First-principles data

- AgAl4InSe8 (silver aluminum indium selenide) (P-42m): rVV10 (remark: doubtful: it includes the strain energy of another functional's geometry) ΔH_mix relative to AgIn5Se8 (P-42m) and AgAl5Se8 (P-42m) 0.777 meV per atom
- AgAl2In3Se8 (silver aluminum indium selenide) (P-4): WC ΔH_mix relative to AgIn5Se8 (P-42m) and AgAl5Se8 (P-42m) -3.379 meV per atom